Computed values

Task: estimate the r²SCAN+D3(BJ)-ATM result for substitutional Sn on the Si site in N2SiTi3 (P63/mmc) (1 in 8).
Answer: DOS near EF (about ±0.4 eV) 0.383 states/eV per atom

Q: What does DFT (PBEsol) give for Si4Y3Zn2 (C2/m)?
A: The DOS near EF (about ±0.4 eV) is 0.302 states/eV per atom.

Q: What does N12 give for a neutral W vacancy (site 3 of 3) in Nb2W3MoC6 (Pmm2) (48-atom cell)?
A: The DOS near EF (about ±0.4 eV) is 0.451 states/eV per atom.

Task: estimate the DFT (PBEsol) result for BCaFe (P4/nmm).
Answer: DOS near EF (about ±0.4 eV) 0.775 states/eV per atom, spin polarisation near the Fermi level -30.63 % and maximum local spin moment 0.753 μ_B

Task: estimate the HSE06 hybrid DFT result for B2MoSc (Amm2).
Answer: DOS near EF (about ±0.4 eV) 0.285 states/eV per atom

Task: estimate the HSE06 hybrid DFT result for substitutional Al on the Pt site in AgPtZr4 (P4/mmm) (1 in 4).
Answer: DOS near EF (about ±0.4 eV) 0.453 states/eV per atom

Task: estimate the BEEF-vdW result for ordered Ag2Te0.5SeS1.5 (C2/m).
Answer: DOS near EF (about ±0.4 eV) 0.496 states/eV per atom

Task: estimate the mBEEF result for ordered Hf0.5Ti0.5TaSe4 (Cm).
Answer: DOS near EF (about ±0.4 eV) 0.385 states/eV per atom